crystal, space group, case, functional, remark, result
single gas-phase pair of neutral Se and W atoms, -, "lowest-energy state found, with respect to the isolated atoms", scalar-relativistic PBE0, not checked against measurements, pair potential V(r) at r = 0.8 Å 506.6 eV; pair potential V(r) at r = 0.9 Å 311.2 eV
zincblende Ga₀.₇₅Sc₀.₂₅N with 16.7% Y cation substitution, -, "cell and ions relaxed to zero stress, single Ga₂₈Sc₁₂Y₈N₄₈ SQS cell", DFT-LDA, not checked against measurements, a-axis length 4.661 Å
Nb(110) with 0.8×10¹⁴ F/cm² on its terrace, -, "etch step *NbO + *F → NbOF(g) (the Nb is an adatom, and takes F from the terrace), cell area 1.23 nm²", r²SCAN+rVV10, not checked against measurements, barrier height 0.81 eV; ETS − E_products(ads) 0.54 eV
reaction Pt(cyclo[CH2CH2CHCHCH2CHCHCH])* → Pt* + cyclo[CH2CH2CHCHCH2CHCHCH]* on Si-terminated PtSi(011) (axes b < a < c), -, -, harmonic transition-state theory on rev-vdW-DF2, "this method missed its lab check on barriers; the surface itself rearranges; a much lower path may exist; no saddle, and the path may rise further", "common logarithm of the rate constant of the back reaction in s⁻¹ per site, at 300 °C and unit coverages 9.3"
bare Al(111) slab, -, "C atom (bonded to 3 H and C) of intact adsorbed acetic acid, adsorbed at a surface density of 0.91 × 10¹⁴ per cm²", RPBE ΔSCF on r²SCAN+rVV10 geometries, not checked against measurements, "EB(C 1s) + Φ(adsorbate-free surface) − EB(C 1s, C bonded to 3 H and C in AcOH gas) -2.40 eV"
amorphous HfO₂ film surface with an areal OH density of 6.7/nm², -, "reaction O-H* + Ru(tmm)(CO)3 → O-Ru(CO)3(tmm·H)* (Ru(tmm)(CO)3 = tricarbonyl(trimethylenemethane)ruthenium), supercell area of 1.19 nm²", rev-vdW-DF2//r²SCAN+rVV10, r2SCAN+rVV10 missed its lab check on barriers; one patch of a glass that a learned potential made, ΔE‡ (from the adsorbed state) 1.22 eV; ETS relative to the separated reactants 0.53 eV
amorphous In-Zn oxide (In:Zn = 2:1), -, "O atom (bonded to 2 In and 2 Zn; 3.74 Å from the defect) at an O vacancy holding two H (charge 0; as two H on metals; the missing O was bonded to 2 In and 2 Zn; nearest metals In at 2.1 Å, Zn at 2.2 Å, Zn at 2.3 Å, In at 2.3 Å and Zn at 3.3 Å)", HSE06 on r²SCAN geometries, such values missed their lab check; a learned potential made the glass, ¹⁷O C_Q 2.57 MHz
Ru, P6₃/mmc, substitutional Be on the Ru site at the maximum of the generalized stacking fault energy (GSFE) curve for 1/3[1̄21̄0] slip on the (101̄0) plane, r²SCAN, not checked against measurements, "E_seg at the site nearest the fault plane, negative for binding -0.192 eV; ΔE_seg (most favorable site near the fault, negative = segregation favored) -0.592 eV"
"Sn-doped InGaZnO₄ (R3m, 25% of Ga sites substituted, 3.1×10²¹ cm⁻³)", -, "non-SOC calculation, crystal with distinct Ga and Zn layers, ordered array of charge-neutral dopants, undoped lattice constants from r2SCAN", LAK on r²SCAN geometries, the same calculation in HSE06 missed its lab check, "calculated ΔEg (undoped host, same electron density, jellium background) 0.034 eV; optical bandgap increase of the undoped host with as many excess electrons in a homogeneous neutralizing background 2.003 eV; optical effective mass m*_opt of the dopant-free host with as many extra electrons and a uniform neutralizing background 0.644 m_0; unscreened ħω_p (undoped host, same electron count, jellium background) 2.56 eV"
gas-phase dissociation SiMe3I → SiMe3 + I, -, -, CCSD(T)//ωB97X-D3(BJ), not checked against measurements, ΔE_diss(0 K) 3.47 eV
"one Al atom on free-standing monolayer 1T-ZrS2 with two S vacancies, one in each face and as close as they can be", -, at the transition state for passing through, r²SCAN+rVV10, -, distance from the sheet's mid-plane 0.00 Å; atoms-in-molecules (AIM) charge on Al 0.28 e; minimum Al–Zr distance 2.66 Å; distortion energy of the sheet 1.41 eV
cubic SrTiO3, Pm-3m, "Ge on Ti's site, in the growth that favours it most, with chemical potentials relative to the elements of 0 eV for Ge and -4.68 eV for Ti", r²SCAN with HSE06 band edges, not checked against measurements, defect formation energy of the 0 charge state for EF at the valence band edge 0.11 eV; defect formation energy at mid-gap 0.11 eV
amorphous In-Ga-Zn oxide (In:Ga:Zn = 1:3:2), -, "O atom (bonded to 1 In and 2 Ga at 1.84 to 2.13 Å), defect-free, quenched sample 4", r²SCAN, such values missed their lab check; a learned potential made the glass, ¹⁷O C_Q 5.28 MHz; quadrupolar asymmetry parameter ηQ 0.13
amorphous InGaO_x (In/Ga = 1/2), -, "In atom (bonded to 6 O; 3.96 Å from the defect) at interstitial H (charge -1; as H on metal; nearest metals Ga at 1.8 Å, In at 1.9 Å, In at 2.7 Å, Ga at 2.9 Å and Ga at 3.4 Å)", r²SCAN, "not checked against measurements; a learned potential made the glass; usually not the lowest form at this charge; without the cell's charged background, about 0.2 eV higher per unit of positive charge; with the core hole its sign may differ", "initial-state In 1s core-level shift (CLS) from the mean In binding energy in the defect-free film -0.34 eV; In 1s binding energy shift in the initial-state approximation, relative to the same atom without the defect -0.13 eV"
otherwise Cl-covered Ge(001) with a (2×1) reconstruction, -, "reaction SiH4(g) → SiH3* + H* (dissociative adsorption) at the two atoms of one dimer (bare Ge and bare Ge), surface supercell of 2.56 nm²", HSE06-D3(BJ)//r²SCAN+rVV10, r2SCAN+rVV10 missed its lab check on barriers; the adsorbed state is at another site, transition-state energy relative to the adsorbed state 0.80 eV; overall energy barrier (largest rise from any state to a later one) 0.80 eV
AlCl on Al/Ni-terminated NiAl(110) in the presence of preadsorbed oxygen (10.7 × 10¹⁴ atoms/cm²), -, A = 0.94 nm², rev-vdW-DF2, -, shortest Al–Ni bond length between adsorbate and surface 2.69 Å; shortest Al_ads–Al_surf distance 2.86 Å; Al-Cl bond length of the adsorbed species 2.09 Å
surface reaction CH₂CH₂CH₂C_ads → CHCH₂CH₂C_ads + H_ads on single-crystal Ir(211), -, -, harmonic transition-state theory on rev-vdW-DF2, this method missed its lab check on barriers, "log10 of the rate constant of the forward reaction in s⁻¹ at 200 °C 11.2; log10 of the rate constant of the forward reaction in s⁻¹ at 300 °C 11.5; log10 of the rate constant of the forward reaction in s⁻¹ at 400 °C 11.7; common logarithm of the rate constant of the back reaction in s⁻¹ per site, at 300 °C and unit coverages 7.1"
vitreous GeS₂, -, "reaction S-S + HF → S-F + H-S of one molecule with one S-S bond, at one 2.05 Å bond picked for a low transition state and as typical, with the attacked S bonded to 1 S and 1 Ge, and the leaving S to 1 S and 1 Ge at an angle of 100° to the bond", r²SCAN+rVV10, this method missed its lab check on reaction energies; a learned potential made the glass, "energy change on reaction, starting from the free gas and the gas-free glass (negative when favoured) 1.22 eV"
W substituting for one Zr atom at a depth of 1.1 Å in Si-terminated ZrSi₂(021), -, axes c < a < b, RPBE on rescaled rev-vdW-DF2 geometries, the same calculation in rev-vdW-DF2 missed its lab check on pure metals, W_Zr defect formation energy with chemical potentials from solid W and solid Zr 1.67 eV; segregation energy relative to the equivalent site 4.6 Å below the surface (negative if this site is favored) -0.61 eV
(101) face of alpha-cristobalite SiO₂ carrying 4.9 hydroxyls per square nanometre as single silanols, -, "C atom (in C10H29N4Ta; bonded to N and 3 C) of reacted Ta(NtBu)(NMe2)3 (turned into C10H29N4Ta (with H2 from the slab, on O)), adsorbed at a surface density of 0.61 × 10¹⁴ per cm²", PBEsol ΔSCF on r²SCAN+rVV10 geometries, not checked against measurements; other products may be lower, core-level C 1s binding-energy shift (relative to C bonded to N and 3 C in gaseous Ta(NtBu)(NMe2)3) 0.71 eV
Mo(CO)₆* dissociation into Mo(CO)₅* and CO* on Mo(111), -, -, RPBE//rev-vdW-DF2, this method puts whole depositions too far uphill, reaction energy at infinite separation of the adsorbed species -0.68 eV
the gas-phase dissociative electron attachment e⁻ + MoSCl3 → MoCl3 + S⁻, -, -, ωB97M-V//ωB97X-D3(BJ), "not checked against measurements; unsure, as CCSD(T) disagrees", 0 K thermochemical threshold energy 1.63 eV
V_O in a-InGaZnO₄, -, model 4 (168 atoms/cell), DD-PBE0 + transition-state theory with r²SCAN prefactors, a learned potential made the glass; not checked against measurements, "log₁₀(D / cm² s⁻¹) at 100 °C for EF = E_CBM, including trapping at q = 0 -25.6; log₁₀(D / cm² s⁻¹) at 200 °C for EF = E_CBM, including trapping at q = 0 -20.3; log₁₀(D / cm² s⁻¹) at 300 °C for EF = E_CBM, including trapping at q = 0 -16.9; log₁₀(D / cm² s⁻¹) at 400 °C for EF = E_CBM, including trapping at q = 0 -14.5"
Ru(O)H + H⁻ channel of DEA to gaseous Ru(O)H₂, -, -, r²SCAN-D4//ωB97X-D3(BJ), not checked against measurements, 0 K thermochemical threshold energy 2.13 eV